## CaCdSi (F4̄3m, cubic)
DFT-r2SCAN results
volume per atom: 24.8 Å3/atom

## Rb₂YScSe₄ (P2/m, monoclinic), uniaxially strained by +2.4% along [001], zero transverse strain
DFT-PBEsol results
remark: without LO-TO splitting
highest-frequency Γ mode without LO–TO splitting: 241 cm⁻¹

## Al₃BN₂P₂ (Pm, monoclinic)
DFT-r2SCAN results
calculated density: 2.876 g/cc
mean NN distance: 1.861 Å
a-axis lattice constant: 5.460 Å
lattice constant b: 3.288 Å
cell parameter along the c axis: 5.845 Å
cell angle beta (conventional cell): 90.19 °

## Na2MgZrSe4 (P2/m)
SevenNet-l3i5 (machine-learned potential) results
formation enthalpy: -1.29 eV atom⁻¹

## Na₂InGaTe₄ (I4̄2m, tetragonal)
TM results
formation enthalpy: -0.51 eV atom⁻¹

## Mn₂Co₃Al (Cmmm, orthorhombic), biaxially strained by +2.25% in the (100) plane
DFT-PBEsol results
softest optical mode frequency at q = 0 (negative if unstable): 145.6 cm⁻¹

## Hf₂SnS₂Se₄ (P3m1, trigonal)
r2SCAN+rVV10 results
electron effective mass m*: 0.46 mₑ

## Sc₅YN₆ (P2/m, monoclinic)
MACE-MPA-0 (machine-learned potential) results
volume per atom: 12.1 Å3/atom

## ZnIn₂SiN₄ (I4̄2m, tetragonal), using the ZnIn₂GeN₄ cell parameters
DFT-r2SCAN results
remark: without LO-TO splitting
highest-frequency Γ mode without LO–TO splitting: 739 cm⁻¹

## BaHOAt (C2/m)
BEEF-vdW results
maximum phonon frequency at Γ (simulation cell): 3728 cm⁻¹

## HgO (mercury(II) oxide) (P6₃mc, hexagonal)
HSE12s results
calculated band-gap energy: 0.00 eV
observed: HgO (Pnma): band gap 2.21 eV (300 K)

## Be₄SeTe₃ (P4̄m2, tetragonal), under an applied pressure of 2 GPa
DFT (LDA) results
remark: without LO-TO splitting
highest-frequency Γ mode without LO–TO splitting: 584 cm⁻¹